Simulation summary

1. FeTeO4 (Cmmm): PET-OMat-S (machine-learned potential) (remark: not the ground state) highest phonon frequency at q = 0 for the cell used in the calculation 668.8 cm^-1